Within r²SCAN, CaNi5N4 (P-4m2) is found to have a calculated density of 4.29 g/cm3, a formation energy with respect to competing phases of 205 meV per atom, a cohesive energy E_c of 4.48 eV atom⁻¹ and a N(E_F) of 0.56 per eV per atom.
Mn2CrSbS6 (P1) was studied in r2SCAN+rVV10, where its calculated density equals 3.88 g/cm3, its formation energy with respect to competing phases equals 68 meV per atom, its cohesive energy E_c equals 3.94 eV atom⁻¹ and its N(E_F) equals 0.15 per eV per atom.
Within r2SCAN+rVV10, InSnBSe5 (P-1) is found to have a calculated density of 5.03 g/cm3, a formation energy with respect to competing phases of 139 meV per atom and a cohesive energy E_c of 3.54 eV atom⁻¹.
Within r²SCAN, TaIr12In3B2 (Pn-3m) is found to have a calculated density of 18.21 g/cm3, a formation energy with respect to competing phases of -3 meV per atom, a cohesive energy E_c of 6.61 eV atom⁻¹ and a N(E_F) of 0.44 per eV per atom.
Within r²SCAN, FeAlSi (P4/nmm) is found to have a calculated density of 4.69 g/cm3, a formation energy with respect to competing phases of 100 meV per atom, a cohesive energy E_c of 4.48 eV atom⁻¹ and a N(E_F) of 0.21 per eV per atom.
ordered Rb0.5Li0.5FeO2 (P6322) was studied in r2SCAN+U, where its calculated density equals 3.51 g/cm3 and its formation energy with respect to competing phases equals 23 meV per atom.
BaAgSb (I41md) was studied in r2SCAN+rVV10, where its calculated density equals 6.45 g/cm3, its formation energy with respect to competing phases equals 48 meV per atom and its cohesive energy E_c equals 3.61 eV atom⁻¹.
Within r2SCAN+rVV10, LaScC2 (P21/m) is found to have a calculated density of 4.74 g/cm3, a formation energy with respect to competing phases of 139 meV per atom, a cohesive energy E_c of 6.29 eV atom⁻¹ and a N(E_F) of 0.25 per eV per atom.